SiH₂I₂ system under study
functional: Quantum ESPRESSO (B86bPBE-XDM)
lattice energy: 65.9 kJ/mol
molar volume: 73.2 cm³/mol
density: 3.88 g/cm³

SiHFClI system under study
functional: Quantum ESPRESSO (B86bPBE-XDM)
lattice energy: 42.0 kJ/mol
molar volume: 74.1 cm³/mol
density: 2.84 g/cm³

CH2ClI
functional: Quantum ESPRESSO (B86bPBE-XDM)
lattice energy: 53.2 kJ/mol

SiF₂I(CN) system under study
functional: VASP (PBE-MBD)
lattice energy: 46.3 kJ/mol
molar volume: 84.4 cm³/mol

CF(CH3)2(CN)
functional: r2SCAN-D4
lattice energy: 54.6 kJ/mol
molar volume: 71.2 cm³/mol

CH₃Cl system under study
functional: r2SCAN-D4
lattice energy: 34.1 kJ/mol
molar volume: 35.0 cm³/mol
density: 1.44 g/cm³

SiFBr₃ system under study
functional: our DFT code (PBE-D3)
lattice energy: 52.0 kJ/mol
molar volume: 91.1 cm³/mol
density: 3.15 g/cm³

SiFI₃ system under study
functional: our DFT code (PBE-D3)
lattice energy: 69.3 kJ/mol
molar volume: 110 cm³/mol

GeHBr(CH₃)₂ system under study
functional: our DFT code (PBE-D3)
lattice energy: 61.3 kJ/mol
molar volume: 81.1 cm³/mol

SiH₂Br₂ system under study
functional: VASP (vdW-DF2)
lattice energy: 56.7 kJ/mol
molar volume: 71.2 cm³/mol
density: 2.67 g/cm³

CBr₂(CN)₂ system under study
functional: Quantum ESPRESSO (B86bPBE-XDM)
lattice energy: 59.5 kJ/mol
molar volume: 89.0 cm³/mol

SiH2BrI
functional: Quantum ESPRESSO (B86bPBE-XDM)
lattice energy: 55.5 kJ/mol
molar volume: 68.2 cm³/mol
density: 3.48 g/cm³

SiHBr(CN)2
functional: our DFT code (PBE-D3)
lattice energy: 80.2 kJ/mol
molar volume: 76.5 cm³/mol

CBr4
functional: our DFT code (PBE-D3)
lattice energy: 64.5 kJ/mol
molar volume: 89.9 cm³/mol

SnHClBr(CH₃) system under study
functional: VASP (PBE-TS)
lattice energy: 70.0 kJ/mol
molar volume: 86.4 cm³/mol

CHI(CH₃)₂ system under study
functional: Quantum ESPRESSO (B86bPBE-XDM)
lattice energy: 52.5 kJ/mol
molar volume: 76.0 cm³/mol